First-principles data

crystal, space group, case, functional, result
Ca2TiSnO6, I4/m, on the lattice of Sr2TiSnO6, DFT (PBEsol), average nearest-neighbor distance ⟨dNN⟩ 2.086 Å; ⟨d⟩ from the Ca site to its 12 NNs 2.824 Å
PbZnTe2, R-3m, on the lattice of PbCdTe2, DFT (PBE), average nearest-neighbor distance ⟨dNN⟩ 3.096 Å; ⟨d⟩ from the Zn site to its 6 NNs 3.020 Å
PtAl₃, "R-3m, No. 166", lattice parameters set to NiAl₃ values, DFT (r2SCAN), average nearest-neighbor distance ⟨dNN⟩ 2.589 Å; ⟨d⟩ from the Pt site to its 6 NNs 2.559 Å
GaAlP₂, "R3m, No. 160", lattice parameters set to GaAlAs₂ values, DFT (PBE), average nearest-neighbor distance ⟨dNN⟩ 2.483 Å; ⟨d⟩ from the P site to its 4 NNs 2.486 Å
Pt2GeSi, Pmma, "+3% biaxial strain in the (001) plane, other dimensions held", DFT (PBE), average nearest-neighbor distance ⟨dNN⟩ 2.505 Å; minimum first-shell coordination distance d_min of Ge 2.503 Å; maximum first-shell bond length around germanium 2.673 Å
Hf₂S₃Se, -, 2D sheet, DFT (r2SCAN), average nearest-neighbor distance ⟨dNN⟩ 2.559 Å; height difference Δz between the highest and lowest atoms 3.020 Å; a-axis lattice constant 3.672 Å; lattice parameter b 6.353 Å; ⟨d⟩ from the Hf site to its 6 NNs 2.573 Å
W2MoReSe8, P3m1, "-2.25% biaxial strain in the (10-10) plane, other dimensions held", PBE+D3(BJ), average nearest-neighbor distance ⟨dNN⟩ 2.515 Å; minimum first-shell coordination distance d_min of Re 2.514 Å; maximum first-shell bond length around rhenium 2.529 Å
Si₂CGe, "P-4m2, No. 115", "(001) biaxial strain, ε∥ = +2%, ε⊥ = 0", DFT (PBE), average nearest-neighbor distance ⟨dNN⟩ 2.115 Å; minimum first-shell coordination distance d_min of Si 2.036 Å; maximum first-shell bond length around silicon 2.036 Å
Rb₃CuO₂, "R-3c, No. 167", [0001]–[11-20] shear strain: +1.5%, DFT (PBE), average nearest-neighbor distance ⟨dNN⟩ 2.362 Å; minimum first-shell coordination distance d_min of Cu 1.820 Å; maximum first-shell bond length around copper 1.820 Å
Sr₂CuCl₄I₂, "I4/mmm, No. 139", P = 3 GPa, DFT (r2SCAN), average nearest-neighbor distance ⟨dNN⟩ 2.555 Å
HfTi3O8, C2/m, +1.5% shear strain between [100] and [010], DFT (PBEsol), average nearest-neighbor distance ⟨dNN⟩ 1.956 Å; minimum first-shell coordination distance d_min of Ti 1.932 Å; maximum first-shell bond length around titanium 2.013 Å
Pb2ZrTiO6, P4mm, "+1.6% biaxial strain in the (001) plane, other dimensions held", DFT (PBEsol), average nearest-neighbor distance ⟨dNN⟩ 2.074 Å; minimum first-shell coordination distance d_min of Pb 2.499 Å; maximum first-shell bond length around lead 2.544 Å